Within r2SCAN+rVV10, the reaction Sn-O + H2 → Sn-H + H-O of one molecule with one Sn-O bond in a-ZnSnO$_{3}$ (product configuration, at one 2.11 Å Sn–O bond chosen for a low transition state, attacked Sn bonded to 6 O, leaving O bonded to 1 Zn and 2 Sn at 116° and 133° to it) (remark: a learned potential made the glass; other bonds change too; reducing the cations instead may be far more favourable; the molecule falls apart with no barrier) is found to have an attacked-Sn Bader charge of 2.40 e, an AIM charge on the departing oxygen atom of -1.29 e, a q$_{Bader}$(attacking H of the molecule) of -0.39 e and a Bader charge q(H) of the transferred atom of 0.62 e.

The reaction Sn-O + CH3OH → Sn-OCH3 + H-O of one molecule with one Sn-O bond in a-SnO$_{2}$ (at one 2.09 Å bond picked for a low product, with the attacked Sn bonded to 6 O, and the leaving O to 3 Sn at angles of 106° and 124° to the bond, with the molecule beside it, before it reacts) was studied in r2SCAN+rVV10 (remark: a learned potential made the glass; other bonds change too), where its attacked-Sn Bader charge equals 2.55 e, its AIM charge on the departing oxygen atom equals -1.28 e, its AIM charge on the oxygen atom from the reactant molecule equals -1.20 e and its Bader charge q(H) of the transferred atom equals 0.66 e.